compound, symmetry, system, functional, result
BeAg2GeS4, I-4, +3.38% shear strain between [110] and [001], DFT-r2SCAN, average nearest-neighbor distance ⟨d_NN⟩ 2.235 Å; shortest S–neighbor distance in the first coordination shell 2.104 Å; longest S bond length in the first coordination shell 2.587 Å
tetragonal Rh1 V1 Zn1, "P4/nmm, no. 129", "-3% biaxial strain parallel to (001), zero out-of-plane strain", DFT-r2SCAN, average nearest-neighbor distance ⟨d_NN⟩ 2.514 Å; shortest Zn–neighbor distance in the first coordination shell 2.525 Å; longest Zn bond length in the first coordination shell 3.073 Å
monoclinic S6 Sn1 Ti2, "C2/m, no. 12", with the lattice vectors of SnTi2Se6, r2SCAN+rVV10, average nearest-neighbor distance ⟨d_NN⟩ 2.438 Å; average distance from the S site to its 3 nearest neighbors 2.521 Å
HfIrAs, F-43m, on the lattice of TiIrAs, DFT-r2SCAN, average nearest-neighbor distance ⟨d_NN⟩ 2.557 Å; average distance from the Hf site to its 4 nearest neighbors 2.557 Å
trigonal Cu3 Mg2 Ni1, "P-3m1, no. 164", with the lattice vectors of NiCu3Al2, DFT-r2SCAN, average nearest-neighbor distance ⟨d_NN⟩ 2.516 Å; average distance from the Mg site to its 12 nearest neighbors 2.633 Å
orthorhombic Au5 Nb1, "Cmmm, no. 65", "-2.4% uniaxial deformation along [001], cell otherwise fixed", DFT-r2SCAN, average nearest-neighbor distance ⟨d_NN⟩ 2.780 Å; shortest Au–neighbor distance in the first coordination shell 2.777 Å; longest Au bond length in the first coordination shell 3.023 Å
BaTiO3, Amm2, +2.25% shear strain between [001] and [010], DFT-r2SCAN, average nearest-neighbor distance ⟨d_NN⟩ 2.061 Å; shortest Ba–neighbor distance in the first coordination shell 2.771 Å; longest Ba bond length in the first coordination shell 2.978 Å
cubic Ba1 In1 Ir1 Ti1, "F-43m, no. 216", -, DFT-PBEsol, average nearest-neighbor distance ⟨d_NN⟩ 2.992 Å; cell parameter a 6.910 Å; average distance from the Ba site to its 8 nearest neighbors 2.992 Å
VSb2, I4/mcm, "-3% biaxial strain in the (110) plane, other dimensions held", DFT-r2SCAN, average nearest-neighbor distance ⟨d_NN⟩ 2.763 Å; shortest V–neighbor distance in the first coordination shell 2.705 Å; longest V bond length in the first coordination shell 2.814 Å
trigonal Cd1 Mg1 O3 Zn1, "P3m1, no. 156", "-1.5% biaxial strain parallel to (0001), zero out-of-plane strain", DFT-r2SCAN, average nearest-neighbor distance ⟨d_NN⟩ 1.981 Å; shortest Cd–neighbor distance in the first coordination shell 2.153 Å; longest Cd bond length in the first coordination shell 2.181 Å
tetragonal Cl4 F2 Ge1 Rb2, "I4/mmm, no. 139", with the lattice vectors of Cs2GeF2Cl4, DFT-r2SCAN, average nearest-neighbor distance ⟨d_NN⟩ 2.426 Å; average distance from the Rb site to its 12 nearest neighbors 3.595 Å
hexagonal Cu2 La1 Pt3, "P6/mmm, no. 191", with the lattice vectors of LaNi3Cu2, DFT-r2SCAN, average nearest-neighbor distance ⟨d_NN⟩ 2.524 Å; average distance from the Pt site to its 8 nearest neighbors 2.485 Å
cubic Al1 Ga1 Ni1, "F-43m, no. 216", with the lattice vectors of CuGaAl, DFT-r2SCAN, average nearest-neighbor distance ⟨d_NN⟩ 2.476 Å; average distance from the Ni site to its 8 nearest neighbors 2.476 Å
orthorhombic Ge1 Si5, "Imm2, no. 44", "-2.25% uniaxial deformation along [010], cell otherwise fixed", DFT-r2SCAN, average nearest-neighbor distance ⟨d_NN⟩ 2.336 Å; shortest Ge–neighbor distance in the first coordination shell 2.377 Å; longest Ge bond length in the first coordination shell 2.382 Å
tetragonal Ga5 Ir1 La1, "P4/mmm, no. 123", with the lattice vectors of LaCoGa5, DFT-r2SCAN, average nearest-neighbor distance ⟨d_NN⟩ 2.676 Å; average distance from the Ir site to its 8 nearest neighbors 2.529 Å
rhombohedral Br6 Cu2 Te1, "R-3, no. 148", "+2.4% uniaxial deformation along [1-100], cell otherwise fixed", HSE06+D3, average nearest-neighbor distance ⟨d_NN⟩ 2.419 Å; shortest Te–neighbor distance in the first coordination shell 2.723 Å; longest Te bond length in the first coordination shell 2.733 Å
rhombohedral B1 Nb2, "R3m, no. 160", with the lattice vectors of Zr2B, DFT-r2SCAN, average nearest-neighbor distance ⟨d_NN⟩ 2.506 Å; average distance from the Nb site to its first coordination shell 2.999 Å
NbN, I41md, "+2.4% biaxial strain in the (001) plane, other dimensions held", DFT-r2SCAN, average nearest-neighbor distance ⟨d_NN⟩ 2.264 Å; shortest Nb–neighbor distance in the first coordination shell 2.264 Å; longest Nb bond length in the first coordination shell 2.287 Å
tetragonal Be1 S1, "P42/mnm, no. 136", "+1% uniaxial deformation along [001], cell otherwise fixed", DFT-r2SCAN, average nearest-neighbor distance ⟨d_NN⟩ 2.100 Å; shortest Be–neighbor distance in the first coordination shell 2.100 Å; longest Be bond length in the first coordination shell 2.138 Å
monoclinic La3 S3 Se2 Te1 Tl3, "Cm, no. 8", [100]–[010] shear strain: +5.4%, DFT-r2SCAN, average nearest-neighbor distance ⟨d_NN⟩ 3.017 Å; shortest S–neighbor distance in the first coordination shell 2.850 Å; longest S bond length in the first coordination shell 2.921 Å
tetragonal Ag2 Cd1 Ge1 S4, "I-42m, no. 121", "+2% uniaxial deformation along [100], cell otherwise fixed", DFT-HSE06, average nearest-neighbor distance ⟨d_NN⟩ 2.369 Å; shortest S–neighbor distance in the first coordination shell 2.241 Å; longest S bond length in the first coordination shell 2.590 Å
Sc2O, P63mc, on the lattice of Sc2N, DFT-r2SCAN, average nearest-neighbor distance ⟨d_NN⟩ 2.244 Å; average distance from the O site to its 6 nearest neighbors 2.246 Å
BeZn4SSe4, R3m, on the lattice of BeCd4SSe4, DFT-r2SCAN, average nearest-neighbor distance ⟨d_NN⟩ 2.511 Å; average distance from the Zn site to its 4 nearest neighbors 2.578 Å
orthorhombic Ge1 Mg2 O4, "Imma, no. 74", "+2% uniaxial deformation along [001], cell otherwise fixed", DFT-HSE06, average nearest-neighbor distance ⟨d_NN⟩ 1.867 Å; shortest Mg–neighbor distance in the first coordination shell 2.043 Å; longest Mg bond length in the first coordination shell 2.166 Å